DFT results

Compound & Space group & Method & Shear modulus (Hill average) [GPa] & Young's modulus (Hill average) [GPa] & Poisson's ratio (Hill average) & Vickers hardness (empirical estimate) [GPa] & Longitudinal speed of sound in a polycrystal [km/s] & Transverse speed of sound in a polycrystal [km/s] \\
\hline
GaGe$_3$C$_3$N & Pm, no. 6 & r²SCAN & 149.8 & 355.7 & 0.188 & 22.61 & 8.093 & 5.019 \\